First-principles data

| compound | space group | method | worst-axis ρ$_{0λ}$ [×10⁻¹⁶ Ω m²] |
|---|---|---|---|
| Y4Ir2In5 | P2/m | r2SCAN | 24.2 |
| La$_{6}$As$_{3}$Se$_{2}$S | C2/m | r2SCAN+rVV10 | 22.9 |